Computed values

Q: What does LDA give for the IrAg2Zn8 (010) surface [Immm] (10.1 Å thick film)?
A: The calculated band gap is 0.00 eV.

Q: What does LDA give for the MnFe2Ni3 (101) surface [P4/mmm] (4.8 Å thick film)?
A: The calculated band gap is 0.00 eV.

Task: estimate the HSE06 result for a (010) film of SrMg5In6 (about 7 Å thick ({110} on the underlying tetragonal axes), with Al for the outermost In).
Answer: calculated band gap 0.00 eV

Task: estimate the r2SCAN result for the (110) surface of Li2Ta3N5 [C2/m] (7.7 Å film) (remark: doubtful: the gap is so narrow that the bands may be crossed or inverted).
Answer: calculated band gap 0.14 eV